Simulation summary

formula	symmetry	case	method	defect formation energy [eV]
trigonal RuNiCu	P3m1	neutral Ni-on-Cu antisite defect, 27-atom host supercell, chemical potentials taken from the elemental phases	PET-OMat-S (machine-learned potential)	0.0